Formula & Space group & System & Functional & Electron work function [eV] \\
\hline
(110) V$_{5}$Mo$_{4}$Rh surface & P4/mmm & slab thickness = 8.6 Å & DFT-PBEsol & 4.72 \\
Y5AuTe4 & - & (001) film, about 9 Å thick (on the ordered crystal's own axes), with Gd for the outermost Y & DFT (r2SCAN) & 2.92 \\